Computed values

triclinic Be2ZnCd3Te6 [P1, #1] by DFT-PBEsol -> polycrystalline longitudinal sound velocity 3.652 km/s, transverse elastic wave velocity in the polycrystal 1.941 km/s, Debye temperature from elastic constants 211.4 K